ωB97M-V/SMD//B3LYP-D4 run on neutral Si–N hydrolysis of Si(NH2)2F-N(SiH3)2 (Si3N4 cluster model) in water, in neat water with 3 additional explicit waters, associative route (remark: this method missed its lab check) finished: Gibbs energy of the fourth transition state relative to the separated reactants (Si-O forms and H transfer, 25 °C) = 37.6 kJ/mol, Gibbs energy of the fourth intermediate relative to the separated reactants (adduct, 25 °C) = -45.6 kJ/mol, Gibbs energy of the fifth intermediate relative to the separated reactants (adduct, 25 °C) = 21.5 kJ/mol, Gibbs energy of the sixth transition state relative to the separated reactants (H transfer, 25 °C) = 27.3 kJ/mol, Gibbs energy of the sixth intermediate relative to the separated reactants (adduct, 25 °C) = 18.0 kJ/mol, Gibbs energy of the product complex relative to the separated reactants (25 °C) = -46.3 kJ/mol
LC-ωPBE-D3(BJ)/SMD//B3LYP-D4 run on aqueous-phase scission of the silicon–oxygen bond in SiF3-OSiH3 (a molecular model for SiO2) by HF, extra explicit waters: 3, etchant: 1 M, mechanism: associative (remark: this method missed its lab check) finished: Gibbs energy of the fourth transition state relative to the separated reactants (Si-O breaks and H transfer, 25 °C) = 27.6 kJ/mol, Gibbs energy of the product complex relative to the separated reactants (25 °C) = -0.2 kJ/mol
PBE0-D3(BJ)/SMD//B3LYP-D4 run on reaction of the silicon oxynitride model cluster Si(OSiH3)2(OH)-NHSiH3 with aqueous F⁻ to break the Si–N bond, extra explicit waters: 3, etchant: 1 M, mechanism: associative (remark: this method missed its lab check; in ωB97M-V/SMD it lies below a neighboring minimum, so is no barrier from that side) finished: Gibbs energy of the fourth transition state relative to the separated reactants (Si-N breaks, 25 °C) = 42.7 kJ/mol
ωB97M-V/SMD//B3LYP-D4 run on reaction of the silicon oxynitride model cluster Si(OSiH3)(NH2)2-NHSiH3 with HF in water to break the Si–N bond, extra explicit waters: 3, etchant: 1 M, mechanism: associative (remark: this method missed its lab check) finished: Gibbs energy of the fourth transition state relative to the separated reactants (H transfer, 25 °C) = -15.8 kJ/mol, Gibbs energy of the fourth intermediate relative to the separated reactants (adduct, 25 °C) = -26.0 kJ/mol, Gibbs energy of the fifth transition state relative to the separated reactants (Si-N breaks, 25 °C) = -19.7 kJ/mol, Gibbs energy of the product complex relative to the separated reactants (25 °C) = -96.5 kJ/mol
LC-ωPBE-D3(BJ)/SMD//B3LYP-D4 run on the aqueous cleavage of the Si-O bond of Si(NH2)3-OSiH3 (a cluster model of silicon oxynitride) by water, 3 further explicit waters, in pure water, associative path (remark: this method missed its lab check) finished: Gibbs energy of the fourth transition state relative to the separated reactants (Si-O forms, 25 °C) = 47.1 kJ/mol, Gibbs energy of the fourth intermediate relative to the separated reactants (adduct, 25 °C) = -19.0 kJ/mol, Gibbs energy of the fifth transition state relative to the separated reactants (Si-O breaks, 25 °C) = 28.1 kJ/mol, Gibbs energy of the product complex relative to the separated reactants (25 °C) = -22.2 kJ/mol
LC-ωPBE-D3(BJ)/SMD//B3LYP-D4 run on aqueous-phase scission of the zirconium–oxygen bond in Zr(OH)3-OZr(OH)3 (a molecular model for ZrO2) by H3PO4, explicit solvation by 3 further H2O, 1 mol dm⁻³ etchant, mechanism in which the metal first coordinates the new ligand (remark: this method missed its lab check; no saddle was found, so a constrained structure stands in for it; includes the metal's uptake of water; the metal may hold too few waters; forms with a further bridge, which can be much lower, were left out) finished: Gibbs energy of the fourth transition state relative to the separated reactants (Zr-O breaks, 25 °C) = -73.8 kJ/mol
ωB97M-V/C-PCM//B3LYP-D4 run on aqueous-phase Ge–O bond scission by HF + H3O⁺ in the GeO2 model cluster GeCl3-OGeH3, 3 extra explicit H2O, [preassociated etchant] = 1 M, associative mechanism (remark: this method missed its lab check) finished: Gibbs energy of the fourth transition state relative to the separated reactants (Ge-O breaks and H transfer, 25 °C) = 47.3 kJ/mol, Gibbs energy of the product complex relative to the separated reactants (25 °C) = 49.1 kJ/mol
LC-ωPBE-D3(BJ)/SMD//B3LYP-D4 run on aqueous-phase scission of the germanium–oxygen bond in Ge(OH)F2-OGe(OH)3 (a molecular model for GeO2) by H3PO4, extra explicit waters: 3, etchant: 1 M, mechanism: associative (remark: this method missed its lab check; in ωB97M-V/SMD it lies below a neighboring minimum, so is no barrier from that side) finished: Gibbs energy of the fourth transition state relative to the separated reactants (2 H transfers, 25 °C) = -2.5 kJ/mol
r2SCAN-D4/SMD//B3LYP-D4 run on Si-O acid hydrolysis of Si(NH2)2(OH)-OSiH3 (SiON cluster model) by H3O⁺(aq), extra explicit waters: 3, etchant: 1 M, mechanism: associative (remark: this method missed its lab check) finished: Gibbs energy of the fourth transition state relative to the separated reactants (Si-O forms, 25 °C) = -33.1 kJ/mol, Gibbs energy of the fourth intermediate relative to the separated reactants (adduct, 25 °C) = -47.3 kJ/mol, Gibbs energy of the fifth transition state relative to the separated reactants (3 H transfers, 25 °C) = -27.1 kJ/mol, Gibbs energy of the fifth intermediate relative to the separated reactants (adduct, 25 °C) = -23.8 kJ/mol, Gibbs energy of the sixth transition state relative to the separated reactants (Si-O breaks, 25 °C) = -16.7 kJ/mol, Gibbs energy of the product complex relative to the separated reactants (25 °C) = -64.3 kJ/mol
PBE0-D3(BJ)/SMD//B3LYP-D4 run on the aqueous cleavage of the Si-N bond of Si(OH)3-NH2 (a cluster model of silicon nitride) by F⁻, 2 further explicit waters, etchant at 1 mol/L, associative path (remark: this method missed its lab check) finished: Gibbs energy of the fourth transition state relative to the separated reactants (Si-N breaks, 25 °C) = 13.9 kJ/mol, Gibbs energy of the product complex relative to the separated reactants (25 °C) = -21.5 kJ/mol
r2SCAN-D4/SMD//B3LYP-D4 run on Si-N bond breaking by HF(aq) together with H3O⁺(aq) in a cluster model of polysilazane or H-rich silicon nitride (SiH2(NH2)-NHSiH3), 3 extra explicit H2O, [preassociated etchant] = 1 M, associative mechanism (remark: this method missed its lab check; in ωB97M-V/SMD it lies below a neighboring minimum, so is no barrier from that side) finished: Gibbs energy of the fourth transition state relative to the separated reactants (H transfer, 25 °C) = -74.5 kJ/mol
ωB97M-V/SMD//B3LYP-D4 run on reaction of the silicon oxynitride model cluster SiF3-OSi(NH2)3 with HF in water to break the Si–O bond, extra explicit waters: 3, etchant: 1 M, mechanism: associative (remark: this method missed its lab check) finished: Gibbs energy of the fourth transition state relative to the separated reactants (H transfer, 25 °C) = -12.4 kJ/mol, Gibbs energy of the fourth intermediate relative to the separated reactants (adduct, 25 °C) = -20.8 kJ/mol, Gibbs energy of the fifth transition state relative to the separated reactants (Si-O breaks, 25 °C) = -19.4 kJ/mol, Gibbs energy of the product complex relative to the separated reactants (25 °C) = -39.5 kJ/mol
ωB97M-V/SMD//B3LYP-D4 run on aqueous Si–O cleavage in a borosilicate glass model (cluster SiF3-OB(OH)3⁻, etchant HF), extra explicit waters: 3, etchant: 1 M, mechanism: associative (remark: this method missed its lab check; in ωB97M-V/SMD it lies below a neighboring minimum, so is no barrier from that side) finished: Gibbs energy of the fourth transition state relative to the separated reactants (H transfer, 25 °C) = -22.1 kJ/mol
ωB97M-V/C-PCM//B3LYP-D4 run on aqueous cleavage of the Si-N bond of SiF3-N(SiH3)2 (a cluster model of silicon nitride) by water (helped by NH4⁺), extra explicit waters: 3, etchant: 1 M, mechanism: associative (remark: this method missed its lab check) finished: Gibbs energy of the fourth transition state relative to the separated reactants (Si-N breaks, 25 °C) = 26.8 kJ/mol, Gibbs energy of the product complex relative to the separated reactants (25 °C) = -7.8 kJ/mol
PBE0-D3(BJ)/SMD//B3LYP-D4 run on aqueous cleavage of the Si-N bond of Si(NH2)2(OH)-NHSiH3 (a cluster model of silicon nitride) by NH2OH (by its O), extra explicit waters: 3, etchant: 1 M, mechanism: associative (remark: this method missed its lab check) finished: Gibbs energy of the fourth transition state relative to the separated reactants (Si-N breaks, 25 °C) = 39.6 kJ/mol, Gibbs energy of the product complex relative to the separated reactants (25 °C) = -25.0 kJ/mol
PBE0-D3(BJ)/SMD//B3LYP-D4 run on the aqueous cleavage of the Sn-O bond of Sn(CH3)(OH)2-OSn(OH)2CH3 (a cluster model of a tin-oxo resist) by HF, 3 further explicit waters, etchant at 1 mol/L, a path on which the metal first binds the new group (remark: this method missed its lab check; no saddle was found, so a constrained structure stands in for it; includes the metal's uptake of water; the metal may hold too few waters; forms with a further bridge, which can be much lower, were left out) finished: Gibbs energy of the fourth transition state relative to the separated reactants (Sn-O breaks, 25 °C) = 3.9 kJ/mol
PBE0-D3(BJ)/SMD//B3LYP-D4 run on In-P bond oxidation in an aqueous medium with H2O2 as the oxidizing agent (InP represented by an In(OH)2(H2O)-PH2 cluster), reactants plus 3 explicit H2O, etchant conc. 1 M, multistep oxidative route (remark: this method missed its lab check; includes the metal's uptake of water; the metal may hold too few waters) finished: Gibbs energy of the fourth transition state relative to the separated reactants (In-O forms, 25 °C) = -308.6 kJ/mol, Gibbs energy of the fourth intermediate relative to the separated reactants (with the bond whole and a new group other than water on the metal after the oxidant has split, 25 °C) = -330.1 kJ/mol, Gibbs energy of the fifth transition state relative to the separated reactants (2 H transfers, 25 °C) = -295.9 kJ/mol, Gibbs energy of the fifth intermediate relative to the separated reactants (with the bond whole and a new group other than water on the metal after the oxidant has split, 25 °C) = -299.9 kJ/mol, Gibbs energy of the sixth transition state relative to the separated reactants (In-P breaks, 25 °C) = -270.1 kJ/mol, Gibbs energy of the product complex relative to the separated reactants (25 °C) = -355.7 kJ/mol
ωB97M-V/C-PCM//B3LYP-D4 run on Si-O bond-breaking step in wet etching of SiO2 (modeled by the Si(OSiH3)2F-OSiH3 cluster) by liquid water, in neat water with 3 additional explicit waters, associative route (remark: this method missed its lab check) finished: Gibbs energy of the fourth transition state relative to the separated reactants (Si-O breaks, 25 °C) = 55.4 kJ/mol, Gibbs energy of the product complex relative to the separated reactants (25 °C) = 34.6 kJ/mol
ωB97M-V/C-PCM//B3LYP-D4 run on the aqueous cleavage of the Y-O bond of YCl2(H2O)-OY(OH)2(H2O) (a cluster model of Y2O3) by H2O2 (keeping its O-O bond), 3 further explicit waters, etchant at 1 mol/L, a path on which the metal first binds the new group (remark: this method missed its lab check; includes the metal's uptake of water; the metal may hold too few waters; forms with a further bridge, which can be much lower, were left out) finished: Gibbs energy of the fourth transition state relative to the separated reactants (Y-O breaks, 25 °C) = -71.3 kJ/mol, Gibbs energy of the product complex relative to the separated reactants (25 °C) = -95.7 kJ/mol
LC-ωPBE-D3(BJ)/SMD//B3LYP-D4 run on H2SO4-mediated Si–O bond hydrolysis in Si(OH)2F–OSiH3 (SiO2 cluster model) in water, 3 extra explicit H2O, [preassociated etchant] = 1 M, associative mechanism (remark: this method missed its lab check) finished: Gibbs energy of the fourth transition state relative to the separated reactants (Si-O breaks, 25 °C) = 68.7 kJ/mol, Gibbs energy of the product complex relative to the separated reactants (25 °C) = 32.7 kJ/mol
ωB97M-V/C-PCM//B3LYP-D4 run on Si-O bond-breaking step in the etching of borosilicate glass by aqueous F⁻ (cluster model SiF3-OB(OH)2), extra explicit waters: 3, etchant: 1 M, mechanism: associative (remark: this method missed its lab check) finished: Gibbs energy of the fourth transition state relative to the separated reactants (Si-O breaks, 25 °C) = -28.8 kJ/mol, Gibbs energy of the product complex relative to the separated reactants (25 °C) = -50.5 kJ/mol
LC-ωPBE-D3(BJ)/SMD//B3LYP-D4 run on Si-O bond-breaking step in wet etching of SiO2 (modeled by the Si(OH)F2-OSiH3 cluster) by liquid water, in neat water with 3 additional explicit waters, associative route (remark: this method missed its lab check) finished: Gibbs energy of the fourth transition state relative to the separated reactants (Si-O breaks, 25 °C) = 45.6 kJ/mol, Gibbs energy of the product complex relative to the separated reactants (25 °C) = 18.9 kJ/mol
ωB97M-V/SMD//B3LYP-D4 run on Si–Si scission by HF2⁻(aq) at SiF-Si in the Si(100) cluster model (dimer backbond, H-terminated Si9 cage), extra explicit waters: 3, etchant: 1 M, mechanism: associative (remark: this method missed its lab check; in ωB97M-V/SMD it lies below a neighboring minimum, so is no barrier from that side) finished: Gibbs energy of the fourth transition state relative to the separated reactants (2 H transfers, 25 °C) = 40.9 kJ/mol
ωB97M-V/C-PCM//B3LYP-D4 run on aqueous cleavage of the Si-N bond of Si(SiH3)(NH2)2-NHSiH3 (a cluster model of silicon-rich nitride) by acid hydrolysis with H3O⁺, extra explicit waters: 3, etchant: 1 M, mechanism: associative (remark: this method missed its lab check; no saddle was found, so a constrained structure stands in for it) finished: Gibbs energy of the fourth transition state relative to the separated reactants (Si-N breaks, 25 °C) = -36.8 kJ/mol
PBE0-D3(BJ)/SMD//B3LYP-D4 run on aqueous cleavage of the Si-O bond of Si(OH)2F-OSiH3 (a cluster model of SiO2) by water (helped by acetic acid), extra explicit waters: 3, etchant: 1 M, mechanism: associative (remark: this method missed its lab check) finished: Gibbs energy of the fourth transition state relative to the separated reactants (Si-O breaks, 25 °C) = 56.8 kJ/mol, Gibbs energy of the product complex relative to the separated reactants (25 °C) = 16.5 kJ/mol
ωB97M-V/SMD//B3LYP-D4 run on the aqueous cleavage of the Si-O bond of SiF3-OSiH3 (a cluster model of SiO2) by HO2⁻ (keeping its O-O bond), 3 further explicit waters, etchant at 1 mol/L, associative path (remark: this method missed its lab check) finished: Gibbs energy of the fourth transition state relative to the separated reactants (3 H transfers, 25 °C) = -11.8 kJ/mol, Gibbs energy of the fourth intermediate relative to the separated reactants (adduct, 25 °C) = -27.9 kJ/mol, Gibbs energy of the product complex relative to the separated reactants (25 °C) = -46.5 kJ/mol
r2SCAN-D4/SMD//B3LYP-D4 run on HF2⁻-induced splitting of Si(OH)F2-OSiH3 (SiO2 model cluster) at its Si–O bond under aqueous conditions, extra explicit waters: 4, etchant: 1 M, mechanism: associative (remark: this method missed its lab check) finished: Gibbs energy of the fourth transition state relative to the separated reactants (Si-O breaks, 25 °C) = 1.6 kJ/mol, Gibbs energy of the product complex relative to the separated reactants (25 °C) = -21.8 kJ/mol
ωB97M-V/C-PCM//B3LYP-D4 run on Si-O bond-breaking step in wet etching of SiO2 (modeled by the Si(OSiH3)2Cl-OSiH3 cluster) by liquid water, in neat water with 3 additional explicit waters, associative route (remark: this method missed its lab check) finished: Gibbs energy of the fourth transition state relative to the separated reactants (Si-O breaks, 25 °C) = 58.9 kJ/mol, Gibbs energy of the product complex relative to the separated reactants (25 °C) = 33.1 kJ/mol
r2SCAN-D4/SMD//B3LYP-D4 run on aqueous-phase attack of the HF2⁻ ion that cleaves the Si–N bond of SiF3-N(SiH3)2 (a cluster representing silicon nitride), extra explicit waters: 3, etchant: 1 M, mechanism: associative (remark: this method missed its lab check) finished: Gibbs energy of the fourth transition state relative to the separated reactants (Si-N breaks, 25 °C) = -53.3 kJ/mol, Gibbs energy of the product complex relative to the separated reactants (25 °C) = -80.8 kJ/mol
ωB97M-V/C-PCM//B3LYP-D4 run on HF2⁻-induced splitting of SiH2F-GeH3 (SiGe model cluster) at its Si–Ge bond under aqueous conditions, extra explicit waters: 3, etchant: 1 M, mechanism: associative (remark: this method missed its lab check; in ωB97M-V/SMD it lies below a neighboring minimum, so is no barrier from that side) finished: Gibbs energy of the fourth transition state relative to the separated reactants (2 H transfers, 25 °C) = 23.5 kJ/mol
ωB97M-V/C-PCM//B3LYP-D4 run on the aqueous cleavage of the Si-Si bond of Si(OH)3-SiH3 (a cluster model of silicon) by water (helped by ethylenediamine), 3 further explicit waters, etchant at 1 mol/L, associative path (remark: this method missed its lab check) finished: Gibbs energy of the fourth transition state relative to the separated reactants (H transfer, 25 °C) = 17.6 kJ/mol, Gibbs energy of the product complex relative to the separated reactants (25 °C) = -104.7 kJ/mol
ωB97M-V/C-PCM//B3LYP-D4 run on NH3-mediated Si–N bond cleavage in the Si(NH2)2(OH)-NHSiH3 cluster model of SiN_x in water, extra explicit waters: 3, etchant: 1 M, mechanism: associative (remark: this method missed its lab check) finished: Gibbs energy of the fourth transition state relative to the separated reactants (Si-N breaks, 25 °C) = 96.3 kJ/mol, Gibbs energy of the product complex relative to the separated reactants (25 °C) = 29.7 kJ/mol